Calculated properties

r2SCAN+rVV10 gives SiH₃(NiPr₂) adsorbed on the bare (110) facet of Ta (coverage 0.81 per nm², intact) (remark: at best metastable, as a reacted form is lower in r2SCAN+rVV10) a shortest interfacial Si-Ta bond, adsorbate Si to substrate Ta of 2.62 angstrom, a shortest interfacial N-Ta bond, adsorbate N to substrate Ta of 2.35 angstrom, a shortest interfacial H-Ta bond, adsorbate H to substrate Ta of 1.87 angstrom, a largest change in silicon-hydrogen bond length on adsorption of 0.206 angstrom, a largest change in silicon-nitrogen bond length on adsorption of 0.175 angstrom and a largest change in carbon-nitrogen bond length on adsorption of 0.056 angstrom.

r2SCAN+rVV10 predicts that SiH4 adsorbed on bare θ-TaN(0001), ending in Ta (coverage 1.12 per nm², intact) (remark: the surface is metastable, as it has a lower form; at best metastable, as a reacted form is lower in r2SCAN+rVV10) has a shortest interfacial Si-Ta bond, adsorbate Si to substrate Ta of 2.56 angstrom, a shortest interfacial H-Ta bond, adsorbate H to substrate Ta of 1.87 angstrom and a largest change in silicon-hydrogen bond length on adsorption of 0.240 angstrom.